r2SCAN run on MgHg5Te6 (P3m1), uniaxial strain ∥ [11-20]: +1.5% finished: average volume per atom = 35.5 Å3/atom
PBEsol run on FeMnSe3 (P21/m) finished: formation energy from the elements = -0.36 eV/atom
vdW-DF-cx run on LaRu2GeSi (I4mm) finished: electronic DOS in a window of about ±0.2 eV centered on the Fermi energy = 0.448 states/eV per atom
HSE12 run on CaHOBr (P63mc) finished: theoretical bandgap = 6.18 eV
MACE-MPA-0 (machine-learned potential) run on FePbGe (P42/mcm) finished: ω_max(Γ) of the simulation cell = 182.7 1/cm, ΔE relative to the Ima2 configuration = 22.90 meV per atom
HSE06 run on Cs2NaLi2Br5 (P1) finished: theoretical smallest valence-to-conduction band gap at the same k-point = 5.436 eV
r²SCAN+rVV10 run on MoSn3Se8 (P3m1) finished: average volume per atom = 25.0 Å3/atom
SevenNet-l3i5 (machine-learned potential) run on Au2In (P63/mmc) finished: average volume per atom = 19.7 Å3/atom
WC run on Os2PO5 (I41/amd) (remark: doubtful: it includes the strain energy of another functional's geometry) finished: formation energy from the elements = -0.87 eV/atom
PET-OMat-S (machine-learned potential) run on Ba2ZnAl (Imm2) finished: average volume per atom = 33.3 Å3/atom
PBEsol+DMFT run on ordered Hf2.5Ti1.5Mo3 (Pm) finished: theoretical bandgap = 0.00 eV
rVV10 run on C6H3F3 (C2/c), 3 GPa (remark: without LO-TO splitting) finished: highest-frequency Γ mode without LO–TO splitting = 3202 1/cm